{"compound": "reaction Al(N(CH3)2)3Cl* → Al(N(CH3)2)2Cl* + N(CH3)2* on Al/Cu-terminated η2-CuAl(001) (axes b < c < a)", "method": "optB88-vdW//rev-vdW-DF2", "remark": "this method puts whole depositions too far uphill", "reaction energy (each species adsorbed separately) [eV]": -0.29}
{"compound": "the reaction Si3H8* → SiH3SiHSiH3* + H* on Ni/Si-terminated NiSi(111) precovered with 1.9 dmap per nm²", "system": "1.54 nm² cell, dmap: 1-dimethylamino-2-propoxide", "method": "RPBE//rev-vdW-DF2", "remark": "not checked against measurements; an adsorbed state may be short-lived; it may split as it lands; the layer rearranges into a lower form than its reference; the layer has a lower arrangement that the search missed", "reaction energy (each species adsorbed separately) [eV]": -0.65}
{"compound": "bare InAs(110) surface", "system": "etch step (*As)2(*AsF)InF → the surface without it + InF(g) (InF leaving; once the site has reacted with 1 F2), 1.57 nm² cell", "method": "rev-vdW-DF2//r²SCAN+rVV10", "remark": "not checked against measurements; it's only for a move to another site", "reaction energy (to the adsorbed products, before desorption) [eV]": 0.30}
{"compound": "a-Hf2Si2O5N2", "system": "reaction Hf-O + HCl → Hf-Cl + H-O of one molecule with one Hf-O bond, lowest found in a search over such bonds", "method": "r²SCAN on r²SCAN+rVV10 geometries", "remark": "the same calculation in r2SCAN+rVV10 missed its lab check on reaction energies; a learned potential made the glass; the search is unsure in glasses with a metal; the attacked bond doesn't fully break", "reaction energy (from the free gas and the empty glass, negative if favourable) [eV]": -1.51}
{"compound": "amorphous SiBCN with 8 at.% H (Si28B24N54C8H10 model)", "system": "reaction Si-N + HBr → Si-Br + H-N of one molecule with one Si-N bond, mean over 3 typical bonds", "method": "rev-vdW-DF2 on r²SCAN+rVV10 geometries", "remark": "the same calculation in r2SCAN+rVV10 missed its lab check on reaction energies; the glass is a bond-switching model; this glass's gap and easiest reactions may be those of defects; many such bonds gave no path; at some sites the attacked bond doesn't fully break", "reaction energy (from the free gas and the empty glass, negative if favourable) [eV]": 3.35}
{"compound": "HfSi(210) surface reaction SiClOCH3* → SiOCH3* + Cl* (Si-terminated slab, cell edges b < c < a)", "method": "rev-vdW-DF2", "remark": "not checked against measurements", "reaction energy (each species adsorbed separately) [eV]": -0.22}
{"compound": "elementary step Zr(CH3)F3* → ZrF3* + CH3* on the Al-terminated D0₂₃-ZrAl3(110) slab", "method": "rev-vdW-DF2", "remark": "this method puts whole depositions too far uphill", "reaction energy (each species adsorbed separately) [eV]": 0.60}
{"compound": "a-Nb2O5", "system": "reaction Nb-O + H2S → Nb-SH + H-O of one molecule with one Nb-O bond, at one 1.86 Å bond picked as typical, with the attacked Nb bonded to 6 O, and the leaving O to 2 Nb at an angle of 145° to the bond", "method": "PBE0-D3(BJ) on r²SCAN+rVV10 geometries", "remark": "the same calculation in r2SCAN+rVV10 missed its lab check on reaction energies; a learned potential made the glass; other bonds change too; the search is unsure in glasses with a metal; the molecule splits at another bond first", "reaction energy (from the free gas and the empty glass, negative if favourable) [eV]": 0.84}
{"compound": "reaction Rh(MeCp)* → Rh(cyclo[C(CH2)CHCHCHCH])* + H* on Rh(211) precovered with 5.6 O per nm²", "system": "1.07 nm² cell", "method": "rev-vdW-DF2", "remark": "this method puts whole depositions too far uphill; the search may have missed a lower arrangement of the layer", "reaction energy (each species adsorbed separately) [eV]": -0.14}
{"compound": "the reaction CH3CH(CH3)NH2* → CH3CH(CH2)NH2* + H* on Al-terminated NiAl(100)", "method": "r²SCAN+rVV10//rev-vdW-DF2", "remark": "not checked against measurements", "reaction energy (each species adsorbed separately) [eV]": -0.88}
{"compound": "the reaction SiH3Cl* → SiH2Cl* + H* on Si-terminated PtSi(011) (axes b < a < c) precovered with 3.8 CH3 per nm²", "system": "1.58 nm² cell", "method": "rev-vdW-DF2", "remark": "not checked against measurements", "reaction energy (each species adsorbed separately) [eV]": -1.29}
{"compound": "H transfer from adsorbed CH3CH2I to the surface, leaving adsorbed CH3CHI, on Ir(111) already bearing 1.9 MeCp ligands per square nanometer", "system": "1.61 nm² cell", "method": "rev-vdW-DF2", "remark": "not checked against measurements", "reaction energy (each species adsorbed separately) [eV]": -0.16}
{"compound": "reaction (Cp)* → cyclo[CCHCHCHCH]* + H* on Sc/Si-terminated ScSi(010) (axes c < a < b)", "method": "RPBE//rev-vdW-DF2", "remark": "not checked against measurements", "reaction energy (each species adsorbed separately) [eV]": 0.47}
{"compound": "a-GeS2", "system": "reaction Ge-S + H2 → Ge-H + H-S of one molecule with one Ge-S bond, at one 2.22 Å bond picked as typical, with the attacked Ge bonded to 4 S, and the leaving S to 2 Ge at an angle of 106° to the bond", "method": "r²SCAN+rVV10", "remark": "this method missed its lab check on reaction energies; a learned potential made the glass", "reaction energy (from the free gas and the empty glass, negative if favourable) [eV]": 0.41}
{"compound": "CuCl surface with (110) orientation", "system": "ligand transfer Cl* + Al(CH3)3 → CH3* + AlCl(CH3)2, which hands CH3 to a top Cu atom (originally bonded to 3 Cl), 1.60 nm² cell", "method": "ωB97M-V//r²SCAN+rVV10", "remark": "not checked against measurements; the product has a lower form; the whole slab distorted, so it may not be the real surface", "reaction energy (from the most strongly bound state found to the separated products) [eV]": 1.75}
{"compound": "GaF3(01-12) with a single extra GaF3 formula unit", "system": "ligand transfer F* + Si(CH3)4 → CH3* + SiF(CH3)3, which hands CH3 to the added Ga atom (originally bonded to 6 F), 2.01 nm² cell", "method": "r²SCAN+rVV10", "remark": "not checked against measurements; a surface atom is also pulled from its site; the product has a lower form", "reaction energy (from the separated reactants to the separated products) [eV]": -0.69, "desorption energy of the gaseous product [eV]": 1.43}
{"compound": "splitting of HCOOH* into HCO* and OH* on the (321) face of molybdenum with preadsorbed fluorine at 10.8 × 10¹⁴ cm⁻²", "system": "1.11 nm² cell", "method": "optB88-vdW//rev-vdW-DF2", "remark": "not checked against measurements; the layer rearranges into a higher form than its reference, and a lower one may exist", "reaction energy (each species adsorbed separately) [eV]": -0.88}
{"compound": "anatase TiO2(001) with a terminal hydroxyl coverage of 4.7 OH/nm²", "system": "reaction O-H* + Ti(NEt2)4 → O-Ti(NEt2)3* + HNEt2 (first ligand exchange), 1.28 nm² cell", "method": "rev-vdW-DF2//r²SCAN+rVV10", "remark": "not checked against measurements", "reaction energy (from the separated reactants to the separated products) [eV]": -1.35, "reaction energy (from the separated reactants to the separated products, at the best site found) [eV]": -1.74, "reaction energy (from the separated reactants to the adsorbed products, before desorption) [eV]": -1.51, "desorption energy of the gaseous product [eV]": 0.16}
{"compound": "elementary step AlH(CH3)2Cl* → Al(CH3)2Cl* + H* on the Al/Cu-terminated θ-CuAl2(101) surface", "method": "rev-vdW-DF2", "remark": "this method puts whole depositions too far uphill; a bond is so stretched that an adsorbate may be little more than its pieces", "reaction energy (each species adsorbed separately) [eV]": -0.19}
{"compound": "SiF2I* → SiF2* + I* on the Si-terminated Mo5Si3(110) surface", "method": "rev-vdW-DF2", "remark": "not checked against measurements", "reaction energy (each species adsorbed separately) [eV]": -1.02}
{"compound": "Si3H8* → SiH3SiH2* + SiH3* on tetragonal MoSi2(112) (Si-terminated) with 1.8 C6H6/nm² preadsorbed", "system": "1.65 nm² cell", "method": "RPBE//rev-vdW-DF2", "remark": "not checked against measurements; an adsorbed state may be short-lived", "reaction energy (each species adsorbed separately) [eV]": -0.72}
{"compound": "H-Si(110) surface with each top Si atom singly terminated", "system": "etch step (*Si)(*SiH)SiBr2 → the surface without it + SiBr2(g) (SiBr2 leaving; once the site has reacted with 1 HBr), 1.25 nm² cell", "method": "RPBE//r²SCAN+rVV10", "remark": "not checked against measurements", "reaction energy (to the adsorbed products, before desorption) [eV]": -0.07}
{"compound": "β-phase Si3N4(0001) with mixed surface termination, 6.0 NH2 plus 6.0 NH per nm²", "system": "etch step (*N)2(*NH)SiF + HF(g) → (*N)2SiF2···*NH2 (HF adding across the Si-N back bond (to *NH), with a neighbouring group of the surface as the proton's relay), 1.50 nm² cell", "method": "rev-vdW-DF2//r²SCAN+rVV10", "remark": "not checked against measurements; other bonds change too", "reaction energy (from the separated reactants to the product) [eV]": 0.16}
{"compound": "bond-breaking step HCOOH* → HCOO* + hydrogen adatom on ruthenium (0001) with a preadsorbed CH2CHCHCH2 density of 2.0 nm⁻²", "system": "1.02 nm² cell", "method": "r²SCAN+rVV10//rev-vdW-DF2", "remark": "not checked against measurements", "reaction energy (each species adsorbed separately) [eV]": -1.17}
{"compound": "SiHOC(CH3)(CHC(CH3)(O))(ads) → SiOC(CH3)(CHC(CH3)(O))(ads) + H(ads) on Pt(111)", "method": "r²SCAN+rVV10//rev-vdW-DF2", "remark": "not checked against measurements", "reaction energy (each species adsorbed separately) [eV]": -0.10}
{"compound": "SiClF* → SiCl* + F* elementary reaction on Si-terminated ZrSi2 ((021) facet, axes c < a < b)", "method": "RPBE//rev-vdW-DF2", "remark": "not checked against measurements", "reaction energy (each species adsorbed separately) [eV]": -0.28}
{"compound": "CCHCHCHC* → CCHCHCC* + H* on Al-precovered Al/Co-terminated CoAl(110) (13.2 Al/nm²)", "system": "0.91 nm² cell", "method": "RPBE//rev-vdW-DF2", "remark": "not checked against measurements; the surface itself rearranges", "reaction energy (each species adsorbed separately) [eV]": 0.45}
{"compound": "*SiH2F → *SiH2 + *F on the Co/Si-terminated CoSi2(110) facet", "method": "RPBE//rev-vdW-DF2", "remark": "not checked against measurements", "reaction energy (each species adsorbed separately) [eV]": 0.27}
{"compound": "reaction Ti(N(CH3)2)2Cl2* + H* → Ti(N(CH3)2)2Cl* + HCl* on Si-terminated C49-TiSi2(021) (axes a < c < b)", "method": "r²SCAN+rVV10//rev-vdW-DF2", "remark": "this method puts whole depositions too far uphill", "reaction energy (each species adsorbed separately) [eV]": 1.40}
{"compound": "phosphosilicate glass with one P to eight Si (modelled as Si32P4O74)", "system": "reaction Si-O + CH3OH → Si-OCH3 + H-O of one molecule with one Si-O bond, at one 1.61 Å bond picked as typical, with the attacked Si bonded to 4 O, and the leaving O to 2 Si at an angle of 162° to the bond", "method": "r²SCAN+rVV10", "remark": "this method missed its lab check on reaction energies; the glass is a bond-switching model", "reaction energy (from the free gas and the empty glass, negative if favourable) [eV]": 0.56}
{"compound": "InF3 surface with (01-12) orientation", "system": "ligand transfer F* + AlCl2(CH3) → Cl* + AlFCl(CH3), which hands Cl to a top In atom (originally bonded to 6 F), 1.17 nm² cell", "method": "ωB97M-V//r²SCAN+rVV10", "remark": "not checked against measurements; the path is probably at a poor site", "reaction energy (from the separated reactants to the separated products) [eV]": -0.57, "reaction energy (from the separated reactants to the adsorbed products, before desorption) [eV]": -2.00, "desorption energy of the gaseous product [eV]": 1.43}
{"compound": "elementary step SiFN(CH3)2* → N(CH3)2* + SiF* on Ti5Si3(0001) with mixed Si/Ti termination", "method": "optB88-vdW//rev-vdW-DF2", "remark": "not checked against measurements; the program warned about an electronic state", "reaction energy (each species adsorbed separately) [eV]": 0.33}